Simulation summary

trigonal Hf4Y4N7 [P-3m1] was studied in DFT (r2SCAN), where its bulk modulus B_0 equals 200 GPa.
Within DFT (r2SCAN), tetragonal TiCaN2 [P4/nmm] is found to have a total magnetic moment per atom of 0.00 μ_B/atom.
Within DFT (r2SCAN), hexagonal SnBe4SrO7 [P63mc] is found to have an optical dielectric constant of 3.35.
triclinic Bi3Sb3F22 [P1] was studied in HSEsol, where its calculated E_g^dir equals 5.28 eV, its calculated band gap with SOC equals 4.93 eV, its mass density equals 4.92 g/cc and its E_compound − E_competing phases equals -13 meV atom⁻¹.
Within DFT (r2SCAN), the orthorhombic Ga8PbSr3S16 (110) surface [Fddd] is found to have an E_surf of 0.47 J/m2.
the hexagonal Hf3Sc2B2C4 (0001) surface [P63/mmc] was studied in DFT (r2SCAN), where its E_surf equals 3.04 J/m2.
Within r²SCAN, without spin-orbit coupling, over all directions, hexagonal barium oxide (BaO) [P63/mmc] is found to have an average electron effective mass of 0.43 m_e. Experiment gives BaO (phase not stated) an electron mass of 0.59 m_e (600 K, Hall mobility).
Within DFT (r2SCAN), tetragonal ZnRu4Si3 [P4/mmm] is found to have a G of 121 GPa and a modulus of elasticity of 314 GPa.
The (112) surface of tetragonal lanthanum disilicide (LaSi2) [P42/mmc] was studied in DFT (r2SCAN), where its work function equals 3.69 eV.
orthorhombic NaCsF2 [Pnma] was studied in DD-RSH-CAM with spin-orbit coupling, where its calculated DD-RSH-CAM minimum direct gap minus fundamental gap equals 0.04 eV.
The (40-1) surface of V3O [C2/m] was studied in DFT (r2SCAN), where its E_surf equals 2.05 J/m2.
Within DFT (r2SCAN), the wurtzite-derived zinc antimony nitride (100) surface is found to have a VBM depth below vacuum of 5.79 eV.